tantalum silicide TaSi2 (space group P6_222, no. 180), interstitial boron diffusion, at the highest saddle for in-plane diffusion in (001), B coordinated by 2 Si and 1 Ta, host Si displaced off lattice sites
functional: r2SCAN meta-GGA
shortest B-Si distance: 1.86 Å
shortest B-Ta distance: 2.20 Å
distance of B from the nearest ideal Si site (a vacated one): 0.84 Å
length of B's hop: 2.39 Å